Computed values

Task: estimate the PBEsol+DMFT result for TiAlIr2Co8 in No. 115.
Answer: maximum long-time d-shell magnetic moment in the paramagnetic phase 0.702 Bohr magnetons, largest instantaneous d-electron local moment 1.597 Bohr magnetons and mass enhancement m*/m 1.938

Q: What does SCAN+rVV10 give for a neutral Al vacancy in Mg4AlNbO8 in F-43m (56-atom cell)?
A: The net spin magnetization integrated over the cell is 3 Bohr magnetons and the maximum atom-resolved spin moment is 0.547 Bohr magnetons.

Task: estimate the LDA result for the (010) surface plane of W2MoVO8 in No. 35 (10.2 Å slab).
Answer: workfunction 5.56 eV

Task: estimate the HSE06 result for Se substituting for Te (site 2 of 6) in BiSb2GaTe6 in P1 (1 in 18) (remark: doubtful: it includes the strain energy of another functional's geometry).
Answer: energy of substitution -0.93 eV

Task: estimate the LDA result for a neutral vacancy on the sulfur sublattice (site 3 of 3) in Ba2HfS4 in No. 11 (relative to the pure elements, supercell of 28 atoms) (remark: doubtful: it includes the strain energy of another functional's geometry).
Answer: E_form 4.39 eV

Task: estimate the r2SCAN result for Ni5Cu2Au2 in No. 71 (remark: doubtful: it includes the strain energy of another functional's geometry).
Answer: mixing energy relative to Ni5Cu4 and Ni5Au4 in the I4/mmm structure -6.638 meV per atom

Task: estimate the BEEF-vdW result for a neutral vacancy on the zinc sublattice (site 1 of 4) in Mg3ScZn8 in No. 156 (supercell size: 36 atoms).
Answer: N(E) within ~0.4 eV of EF 0.368 states/eV per atom

Task: estimate the PBEsol result for TiCoSi in No. 189.
Answer: lattice parameter along the a axis 5.955 Å and c 3.682 Å

Task: estimate the HSE06 result for the (110) surface of Rb3CoH6 in Fm-3m (11.9 Å film).
Answer: calculated band gap 2.86 eV

Task: estimate the r2SCAN result for In substituting for Al in GaAl2P2Sb in I-4m2 (1 in 10).
Answer: lattice parameter along the a axis 4.042 Å, c 17.24 Å, average distance from the dopant site to its 4 nearest neighbors 2.647 Å and relative change in volume per atom 1.347 %

Task: estimate the r²SCAN+rVV10 result for the neutral zirconium self-interstitial in LiZrMn2Se6 in No. 164 (supercell size: 30 atoms).
Answer: maximum host-atom displacement 0.284 Å

Task: estimate the HSE06 result for a neutral vacancy on the aluminum sublattice in Sr3AlO4H in No. 140 (relative to the pure elements, supercell of 36 atoms) (remark: doubtful: it includes the strain energy of another functional's geometry).
Answer: E_form 12.09 eV

Q: What does r²SCAN+SOC give for a neutral vacancy on the tin sublattice in Pd8AuSn6 in No. 148 (relative to the pure elements, supercell of 30 atoms) (remark: doubtful: it includes the strain energy of another functional's geometry)?
A: The E_form is 2.15 eV.

Task: estimate the PBEsol result for the (111) surface plane of Rb2TaCl6 in No. 225 (11.5 Å slab).
Answer: surface energy γ 0.07 J/m²

Q: What does SevenNet-l3i5 (machine-learned potential) give for Ni2CuAl3 in No. 123?
A: The B0 is 151 GPa.

Task: estimate the r2SCAN result for zinc replacing aluminum (6-fold site) in Bi2Al4O9 in No. 55 (site fraction 1/8).
Answer: energy of substitution 6.36 eV

Task: estimate the HSE06 result for Ca2AuBi in No. 225 (remark: doubtful: it includes the strain energy of another functional's geometry).
Answer: enthalpy of formation -0.87 eV per atom

Q: What does HSE03 give for the (100) surface plane of TlIn4I5 in No. 71 (4.8 Å slab)?
A: The calculated minimum direct energy gap is 3.180 eV.

Q: What does r²SCAN+SOC give for aluminum replacing tin in fluorite-type PtSn2 (site fraction 1/16)?
A: The N(E) within ~0.4 eV of EF is 0.305 states/eV per atom.

Task: estimate the N12 result for beryllium on a lattice site in Ru (site fraction 1/36).
Answer: energy of substitution 0.55 eV

Task: estimate the HSE06+D3 result for As2OSeS in C2/m.
Answer: theoretical density 4.548 g/cm^3, average distance from each atom to its closest neighbor 2.097 Å, lattice parameter along the a axis 10.82 Å, lattice parameter b 3.884 Å, c 9.826 Å and ∠(a, c) of the conventional cell 101.7 degrees

Q: What does PBEsol give for niobium replacing tellurium (site 1 of 2) in a sheet of Te2As2S (site fraction 1/12)?
A: The workfunction is 4.82 eV.

Q: What does PBEsol give for the (11-20) surface plane of CaZnGe in No. 187 (6.3 Å slab)?
A: The workfunction is 4.11 eV.

Task: estimate the WC result for a neutral vacancy on the gallium sublattice in In3Ga4AlAs8 in No. 38 (relative to the pure elements, supercell of 32 atoms) (remark: doubtful: it includes the strain energy of another functional's geometry).
Answer: E_form 2.86 eV